First-principles data

r2SCAN gives Mo migration by the interstitial mechanism in HfO2 (space group Pca21) (path: the lowest for long-range travel along one line, charge +2) (remark: a change of spin could lower the barrier; a rival form or path lies close; not checked against measurements) a migration energy E_m at ΔV/V_0 = -1.5% (hydrostatic) of 2.974 eV, a migration energy E_m at ΔV/V_0 = +1.5% (hydrostatic) of 2.980 eV, a migration energy at -1% strain under uniaxial stress along [100] of 2.982 eV and a migration energy at +1% strain under uniaxial stress along [100] of 2.993 eV.